1. bare Cu(111) slab, surface Cu atom (bonded to H and 9 Cu, and to Al of the adsorbate; 0.1 Å above the adsorbate-free surface's top heavy atom; one of 2 alike) beside intact adsorbed AlH3(NEtMe2), coverage 1.14 per nm²: r2SCAN+rVV10 (remark: at best metastable, as a reacted form is lower) d_Cu-H 1.60 Å, shortest Cu–Cu bond length 2.50 Å, length of the longest copper–copper bond 2.60 Å, substrate–adsorbate bond distance d(Cu–Al) 2.46 Å